DFT results

We ran r2SCAN on an In atom (bonded to 4 O; to 5 O without the defect; 2.48 Å from the defect) at an O vacancy (charge +2; the missing O was bonded to 1 In and 3 Zn; nearest metals Zn at 2.3 Å, Zn at 2.3 Å, Zn at 2.5 Å, In at 2.5 Å and Zn at 3.1 Å) in amorphous In-Zn oxide (In:Zn = 1:3) (remark: not checked against measurements; a learned potential made the glass; includes a lasting rearrangement of the glass; without the cell's charged background, about 0.2 eV higher per unit of positive charge; with the core hole its sign may differ) and found that its initial-state ΔBE(In 1s) vs. the In mean in the defect-free film is 0.78 eV and its initial-state In 1s core-level shift (CLS) from the same atom's binding energy in the pristine structure is 0.59 eV.
We ran rev-vdW-DF2 on the elementary step CH3CH2OH* → CH2CH2OH* + H* on Cl-covered Ir(111) with 7.8 preadsorbed Cl atoms per nm² (1.03 nm² of surface per periodic cell) (remark: the barrier may be too high, as the path starts above the reactants' lowest state; the search may have missed a lower arrangement of the layer) and found that its carbon-hydrogen distance in the activated complex (bond being broken) is 1.51 Å, its abs(ν_imag) at the TS, rigid slab is 770 1/cm, its net charge on the adsorbate at the saddle point (Bader partitioning) is 0.23 e and its ZPVE correction to the forward barrier height is -0.10 eV.